crystal; case; functional; result
one NO molecule on a suspended pristine bilayer of hexagonal SiO2; in its physisorption well on the way in; r²SCAN+rVV10; "distance between the center of mass and the sheet midplane 4.37 Å; angle between the line from the molecule's N to its O and the normal that points away from the sheet 173 degrees; Bader charge q of the molecule -0.01 e; shortest distance from the molecule's O to the sheet's O 3.11 Å; N-O bond length in the molecule 1.158 Å; maximum atomic displacement in the sheet 0.04 Å"
one CH4 molecule on free-standing monolayer h-BN with a four-atom hole (one N and its three neighbours) whose 6 rim atoms are replaced by O; in its physisorption well; r²SCAN+rVV10; "distance between the center of mass and the sheet midplane 2.44 Å; in-plane radial distance r of the center of mass from the defect center 0.02 Å; Bader charge q of the molecule 0.00 e; min. r(H_mol···O_sheet) 2.88 Å; longest C-H bond length in the molecule 1.091 Å; maximum atomic displacement in the sheet 0.03 Å"
one CO molecule + free-standing holey graphene (six-atom ring vacancy, 6 rim atoms each decorated with a single H); translocation transition state; r²SCAN+rVV10; "distance between the center of mass and the sheet midplane 0.02 Å; in-plane radial distance r of the center of mass from the defect center 0.07 Å; acute angle between the line from the molecule's O to its C and the sheet's normal 28 degrees; Bader charge q of the molecule -0.03 e; min. r(C_mol···H_sheet) 2.10 Å; min. r(O_mol···H_sheet) 2.02 Å"